Simulation summary

Formula	Space group	Case	Method	Remark	Result
Ir–CH₂CHCH bond cleavage in adsorbed Ir(CH₂CHCH), giving Ir* + CH₂CHCH*, on Ir(211)	-	-	rev-vdW-DF2	this method missed its lab check	activation energy (Ea) relative to the adsorbed reactant state 0.76 eV
MoCp(CO)(NO) adsorbed on Mo(321)	-	-	rev-vdW-DF2	some starts fell apart, so it may be short-lived	adsorbate C–O bond length 1.44 Å; adsorbate Mo–N bond length 2.09 Å; adsorbate N–O bond length 1.42 Å
4H-SiC	-	B at an interstitial site, 4H structure, charge state +1, defect density 1e20 cm^-3, orientationally averaged, electron-phonon scattering not included	r2SCAN + T-matrix and Boltzmann transport	this method missed its lab check on dopants that give free carriers; the defect's scattering is probably a little low	reduction in lattice thermal conductivity at 300 K 37 %; thermal resistivity increment ΔW (300 K) 1.4 m K/kW
otherwise Cl-covered Si(001)-(2×1) with SB steps (rebonded)	-	reaction Cl* + H* → HCl(g) (recombinative desorption) at two neighbouring rebonded atoms at a step's foot (Ge-Cl and Ge-H), periodic surface cell, 4.73 nm²	HSE06-D3(BJ)//r2SCAN+rVV10 with a ωB97M-V cluster correction	r2SCAN+rVV10 missed its lab check on barriers; a state with two lone dangling bonds may have a lower, spin-polarized form; the saddle may be that of another motion	forward reaction barrier, Ea,fwd 1.95 eV; reverse activation energy from the adsorbed products 0.06 eV
CdTe	#216	30° Shockley partial dislocation, Burgers vector 1/6⟨112⟩, line along ⟨110⟩, glide plane (111), core structure: shuffle set, without the glide set's core column, dipole array with cores 21 Å apart	DFT (r2SCAN)	the same calculation in HSE06 missed its lab check; the cell has little or no gap, so it may not be converged; bands overlap or are partly filled	highest occupied level relative to the bulk VBM, over both cores (bulk band gap 1.17 eV) 0.86 eV; lowest unoccupied state above the bulk valence band maximum, over both dislocation cores, for a bulk band gap of 1.17 eV 0.86 eV
a-InGaZnO₄ model prepared by cooling at 270 K/ps	-	In atom (bonded to 5 O; 2.68 Å from the defect) at interstitial H (charge +1; as a hydroxyl; nearest metals Ga at 2.6 Å, Zn at 2.7 Å, In at 2.7 Å, In at 3.0 Å and In at 3.0 Å)	LAK on r2SCAN geometries	such values missed their lab check, which had only other elements; a learned potential made the glass; includes a lasting rearrangement of the glass	C_Q(¹¹⁵In) 153 MHz
L10 ZnPd	-	-	DFT (r2SCAN)	not checked against measurements	Pd s-state weight in the summed PDOS at EF 20 %; Pd p-state weight in the summed PDOS at EF 15 %; Pd-d fraction of the projected DOS at the Fermi energy 31 %; Zn s-state weight in the summed PDOS at EF 14 %; Zn p-state weight in the summed PDOS at EF 18 %; Zn-d fraction of the projected DOS at the Fermi energy 2 %
clean tungsten (110) surface	-	reaction HfCp2Cl2 → Hf(C5H5)2Cl* + Cl* (HfCp2Cl2 = dichlorobis(cyclopentadienyl)hafnium) at a full inhibitor layer of aniline (bound by aniline → C6H6N* + ½ H2; 2.0 per nm²), less one molecule per cell,, simulation cell cross-section 1.48 nm²	optB88-vdW//r2SCAN+rVV10	not checked against measurements	apparent barrier (transition state vs. separated reactants) -1.09 eV; transition-state energy relative to the adsorbed state 0.32 eV; energy of the adsorbed products relative to the separated reactants -1.58 eV
polar orthorhombic (Pca21) HfO2 with Mg on 3.12% of the cation sites and compensating vacancies on 1.56% of the O sites	-	(001) film at -1% biaxial strain, one quasi-random Hf31MgO63 cell, single domain, axis 1 the long one and 3 along the polarization as counted from fluorite	r2SCAN+rVV10	not checked against measurements	C44 94 GPa; C55 97 GPa; C66 139 GPa
non-crystalline Al₂O₃ with 7.2 surface OH groups per square nanometer	-	isopropoxodimethylaluminium adsorbed on a full inhibitor layer of (dimethylamino)trimethylsilane (bound by SiMe3(NMe2) + H* → SiC3H9* + C2H7N; 2.7 per nm²), less one molecule per cell,, supercell area 1.11 nm², p_gas = 10 Pa	transition-state theory on HSE06-D3(BJ)//r2SCAN+rVV10	not checked against measurements; one patch of a glass that a learned potential made; the slab has a lower form; with estimated vibrations	log10 θ_mol,eq (fractional, non-reactive) at 250 °C 0.0
a-Si₃N₄ surface at coverages of 4.3 nm⁻² for NH₂ and 4.3 nm⁻² for NH	-	etch step (*N)3Si(NH2) + HF(g) + NH3(g) → (*N)3SiF + NH3(g) + NH3(g) (HF replacing NH2, with NH3 as the proton's relay), at the Si atom initially coordinated to four N atoms at 1.73, 1.73, 1.79 and 1.79 Å, breaking the 1.73 Å bond, 1.16 nm² supercell	HSE06-D3(BJ)//r2SCAN+rVV10	one patch of a glass that a learned potential made; one site of one small amorphous model; the surface is metastable, as it has a lower form	computed E_gap (thin slab, incl. surface states, before reaction) 4.34 eV; position of the slab's highest filled level prior to reaction, with the vacuum level set to zero -5.17 eV; pre-reaction lowest unoccupied energy level of the slab with respect to vacuum -0.83 eV
an isolated pair of neutral F and Au atoms	-	lowest electronic state found, relative to the separate atoms	scalar-relativistic PBE0	not checked against measurements	energy relative to the separated atoms at R = 0.6 Å 585.0 eV; energy relative to the separated atoms at R = 0.7 Å 333.8 eV; energy relative to the separated atoms at R = 0.8 Å 198.0 eV; energy relative to the separated atoms at R = 0.9 Å 119.6 eV; energy relative to the separated atoms at R = 1 Å 71.96 eV; energy relative to the separated atoms at R = 1.1 Å 42.26 eV
monoclinic ZrO2	P21/c	interstitial Mo, with the pure elements as reservoirs	r2SCAN with HSE06 band edges	a lower state may be missing; an unsure finite-size correction; not checked against measurements	formation energy ΔEf with the Fermi level at the center of the bandgap 2.92 eV; stable charge state q at midgap EF 3 e
gas-phase DEA reaction CoF₃ + e⁻ → CoF₂ + F⁻	-	-	r2SCAN-D4//ωB97X-D3(BJ)	not checked against measurements	minimum energy thermochemically required for the reaction at 0 K 0.39 eV
anatase TiO2	I41/amd	interstitial Zn	DD-RSH-CAM	a lower state may be missing; this method missed its lab check on levels	emission linewidth at 300 K for hole capture by the +1 charge state 0.72 eV
amorphous MoO3 with 4.1 OH per nm² (a model of molybdenum's native oxide)	-	reaction O-H* + Mo(NtBu)2(NMe2)2 → O-Mo(NtBu)2(NMe2)* + HNMe2 (Mo(NtBu)2(NMe2)2 = bis(tert-butylimido)bis(dimethylamido)molybdenum), 1.46 nm² cell	rev-vdW-DF2//r2SCAN+rVV10	not checked against measurements; one patch of a glass that a learned potential made	energy of the adsorbed products relative to the separated reactants -1.95 eV; ΔE, separated reactants → separated products -1.23 eV; ΔE_des (gaseous product) 0.72 eV